A Ga atom (bonded to 4 O; 4.00 Å from the defect) at interstitial H (charge +1; as a hydroxyl; nearest metals Ga at 2.3 Å, Zn at 2.6 Å, Zn at 2.6 Å, Ga at 3.0 Å and Zn at 3.3 Å) in amorphous Ga-Zn mixed oxide with a molar Ga-to-Zn ratio of 2:1 was studied in DFT-r2SCAN (remark: not checked against measurements; a learned potential made the glass; without the cell's charged background, about 0.2 eV higher per unit of positive charge; with the core hole its sign may differ), where its initial-state Ga 1s core-level binding energy shift relative to the Ga average in the defect-free film equals -0.40 eV and its ΔE_B(Ga 1s, initial state) with respect to the same site in the defect-free cell equals -0.05 eV.

Within RPBE on r²SCAN geometries, Co on Si's site in NbSi2 in P6222 (remark: not checked against measurements) is found to have a dissolution energy of Co with elemental bulk Co and Si as reference states of 1.33 eV.

a silver adatom on vanadium (110) was studied in RPBE (remark: the same calculation in r2SCAN+rVV10 missed its lab check on metal adatoms; the slab's magnetism may be an artefact), where its adatom binding energy relative to the free atom (negative = bound) equals -2.504 eV.

Palladium impurity atoms dissolved in ZrSi2 (zirconium disilicide) in Cmcm (chemical potentials bounded by the elemental phases or spontaneous vacancy formation, competing compounds not considered) was studied in optB86b-vdW on r²SCAN geometries (remark: not checked against measurements), where its Zr-rich equilibrium activation enthalpy of interstitial diffusion, with its most stable site as the zero of energy equals 3.96 eV and its Si-rich equilibrium activation enthalpy of interstitial diffusion, with its most stable site as the zero of energy equals 2.95 eV.

An N atom (bonded to 2 H and C, and to Si of the surface) of intact adsorbed aniline on p(2×2) asymmetric-dimer phase of clean Si0.5Ge0.5(100) (θ = 0.82 nm⁻²) was studied in r²SCAN ΔSCF on r²SCAN+rVV10 geometries (remark: not checked against measurements; one random arrangement of the alloy), where its N 1s binding energy shift relative to N bonded to 2 H and C in gas-phase aniline equals 1.07 eV, its initial-state part of the N 1s shift (relative to N bonded to 2 H and C in gaseous aniline) equals 3.35 eV and its final-state (screening) part of the N 1s shift (relative to N bonded to 2 H and C in gaseous aniline) equals -2.28 eV.

Within LAK on r²SCAN geometries, an O atom (bonded to 2 In, 1 Ga and 1 Zn at 1.88 to 2.23 Å) in amorphous 2:3:1 indium-gallium-zinc oxide (quenched structure 5, no defects) (remark: such values missed their lab check; a learned potential made the glass) is found to have a ¹⁷O quadrupole coupling constant (C_Q) of 4.32 MHz.

An O atom (bonded to 3 In; 3.24 Å from the defect) at an O vacancy (charge 0; the missing O was bonded to 3 In and 1 Ga; nearest metals In at 1.6 Å, In at 2.0 Å, Ga at 2.4 Å, In at 2.4 Å and In at 3.7 Å) in amorphous In-Ga oxide (In:Ga = 1:1) was studied in HSE06 on r²SCAN geometries (remark: such values missed their lab check; a learned potential made the glass), where its ¹⁷O quadrupole coupling constant (C_Q) equals 5.48 MHz.

Within r²SCAN on HSE06 geometries, the Sc(Hf)-W(Hf) complex in monoclinic hafnia in P21/c (charge +2, spin 1/2, about C1 symmetry, nucleus: Sc with 7 O at 2.09 to 2.30 Å, part of the defect, 2.18 Å from the atom with the most spin) (remark: transition-metal guests' couplings missed their lab check) is found to have a ⁴⁵Sc isotropic hfc constant of -12.3 MHz and an axial ⁴⁵Sc HFC parameter b (A_∥ = A_iso + 2b) of 0.45 MHz.

A Ru(Ti) center in rutile titanium dioxide in P42/mnm (net magnetization 3 μB (q = +1), 2 μB (q = 0), metastable geometry for q = +1) was studied in DFT-r2SCAN (remark: depends on the cell's size; such energies were too low in their lab check), where its classical (Franck-Condon) emission energy for radiative electron capture at charge +1 equals 0.34 eV and its vertical photoionisation energy for electron release from charge state 0 equals 1.82 eV.

Within DD-r²SCAN, the B(Ga)-V(As) complex in GaAs (gallium arsenide) (net magnetization 1 μB (q = 0), 0 μB (q = -1), metastable geometry for q = 0) (remark: the same atoms are lower as another defect; the pair isn't bound at some charges) is found to have a configuration coordinate displacement ΔQ for the 0/-1 transition of 8.45 amu^½ Å and a ΔR_max between charge states 0 and -1 of 0.74 Å.

Within DFT-r2SCAN, an In atom (bonded to 5 O; 3.10 Å from the defect) at interstitial H (charge -1; as a hydroxyl; nearest metals Ga at 2.5 Å, In at 2.7 Å, In at 2.8 Å, In at 3.0 Å and In at 3.1 Å) in amorphous In-Ga oxide (In:Ga = 2:1) (remark: not checked against measurements; a learned potential made the glass; it may ionize in a larger cell; metals trap two of the electrons, and in HSE06 such forms are almost never as stable as charge +1; includes a lasting rearrangement of the glass; without the cell's charged background, about 0.2 eV higher per unit of positive charge; with the core hole its sign may differ) is found to have an initial-state In 1s core-level binding energy shift relative to the In average in the defect-free film of -0.31 eV and a ΔE_B(In 1s, initial state) with respect to the same site in the defect-free cell of -0.25 eV.

wurtzite GaN with Ca on 16.7% of the cation sites and Zr on 16.7% of the cation sites ((0001) film at -2% biaxial strain, one quasi-random Ga32Ca8Zr8N48 cell, lowest unconstrained path found for polarization reversal in 48 formula units) was studied in DFT-r2SCAN (remark: not checked against measurements), where its barrier height for polarization switching equals 60.7 meV per formula unit.